Computed values

At the hybrid DFT (HSE06) level, Ge₂TeSe (10-11) [R-3m] (terminated by half a layer of Se, with Ge beneath, from the bulk band edges) shows a valence band maximum below the vacuum level of 4.51 eV.
At the hybrid DFT (HSE06) level, Ge₂Sb₂Se₅ (0001) [P-3m1] (Se-terminated, with Sb beneath, from the bulk band edges) shows a valence band maximum below the vacuum level of 4.96 eV.
According to hybrid DFT (HSE06), the (001) surface of Ba2PtO3 [Immm] (ending in O over Ba, from the bulk band edges) has a valence band maximum below the vacuum level of 2.60 eV.
According to r²SCAN+rVV10, C₃₂H₂₈CaO₁₄PbS₄ (010) [C2/m] (terminated by 2 H, with C₂S beneath, from the bulk band edges) has a valence band maximum below the vacuum level of 5.26 eV.
According to DFT (r2SCAN), the (100) surface of AgBi3O6 [P2/m] (ending in half a plane of O over Bi, from the bulk band edges) has a valence band maximum below the vacuum level of 5.62 eV.
At the r²SCAN+U level, tavorite VPO₄F (111) (OF-terminated, with F (out of OF) and PO beneath, from the bulk band edges) shows a valence band maximum below the vacuum level of 8.90 eV.
At the r²SCAN+rVV10 level, Ge₃SeS₂ (001) [P2₁/m] (S-terminated, with Ge beneath, from the bulk band edges) shows a valence band maximum below the vacuum level of 5.02 eV.
At the DFT (r2SCAN) level, AlSc₂F₉ (10-10) [P-3m1] (terminated by half a layer of F, with F beneath, from the bulk band edges) shows a valence band maximum below the vacuum level of 10.64 eV.
According to r²SCAN+U, InMnO₃ (11-20) [P6₃cm] (Mn₃O₅-terminated, with O beneath, from the bulk band edges) has a valence band maximum below the vacuum level of 5.53 eV.
At the hybrid DFT (HSE06) level, the (001) surface of BaMg2Si2O7 [C2/c] (ending in MgO over O, from the bulk band edges) shows a valence band maximum below the vacuum level of 7.11 eV.
At the hybrid DFT (HSE06) level, Pb₂K₆O₅ (101) [P-1] (O-terminated, with 2 K beneath, from the bulk band edges) shows a valence band maximum below the vacuum level of 2.99 eV.
According to hybrid DFT (HSE06), KDyC₂O₆ (110) [C2/c] (O-terminated, with K beneath, from the bulk band edges) (remark: 4f levels left out) has a valence band maximum below the vacuum level of 8.02 eV.
According to hybrid DFT (HSE06), β-NaFeO2-type ZnGeN₂ (110) (ZnN-terminated, with Zn beneath, from the bulk band edges) has a valence band maximum below the vacuum level of 7.11 eV.
According to DFT (r2SCAN), IrSnCuS₄ (101) [Imma] (terminated by half a layer of Sn, with Cu beneath, from the bulk band edges) has a valence band maximum below the vacuum level of 5.03 eV.
At the hybrid DFT (HSE06) level, Ca₄SiN₄ (001) [P2₁/c] (Ca-terminated, with N beneath, from the bulk band edges) shows a valence band maximum below the vacuum level of 2.27 eV.
According to hybrid DFT (HSE06), ZnTe (10-12) [P6₄22] (ZnTe-terminated, with ZnTe and ZnTe beneath, from the bulk band edges) has a valence band maximum below the vacuum level of 5.54 eV. Experiment gives ZnTe (phase not stated) an ionisation energy of 5.76 eV (photothreshold).
At the DFT (r2SCAN) level, Ge₃N₄ (110) [I-43d] (terminated by half a layer of Ge, with Ge and N beneath, from the bulk band edges) shows a valence band maximum below the vacuum level of 6.18 eV.
According to DFT (r2SCAN), Zn₂Si₂AsP₃ (11-1) [C2] (SiP-terminated, with ZnP beneath, from the bulk band edges) has a valence band maximum below the vacuum level of 5.53 eV.
At the DFT (r2SCAN) level, the (001) surface of Ca3AlP3 [Pnma] (ending in half a plane of Ca over Ca, from the bulk band edges) shows a valence band maximum below the vacuum level of 2.56 eV.
At the hybrid DFT (HSE06) level, PtBaF₆ (10-10) [R-3m] (F-terminated, with 2 F and BaPt beneath, from the bulk band edges) shows a valence band maximum below the vacuum level of 9.33 eV.
According to hybrid DFT (HSE06), double perovskite NdSr₂SbO₆ (001) (O-terminated, with 2 Sr beneath, from the bulk band edges) (remark: 4f levels left out) has a valence band maximum below the vacuum level of 5.30 eV.
According to hybrid DFT (HSE06), Zn₂Si₂As₃P (11-1) [C2] (ZnAs-terminated, with SiAs beneath, from the bulk band edges) has a valence band maximum below the vacuum level of 5.47 eV.
According to hybrid DFT (HSE06), Al₃TbCl₁₂ (10-10) [P3₁12] (terminated by 2 Cl, with 2 Al, 4 Cl, 2 Cl, Tb (out of TbCl₂) and 4 Cl beneath, from the bulk band edges) (remark: 4f levels left out) has a valence band maximum below the vacuum level of 9.51 eV.
According to hybrid DFT (HSE06), the (0001) surface of RbTmS2 [R-3m] (ending in half a plane of Rb over S, from the bulk band edges) (remark: The ionisation energy lies outside the usual range, so it may be wrong; 4f levels left out) has a valence band maximum below the vacuum level of 2.02 eV.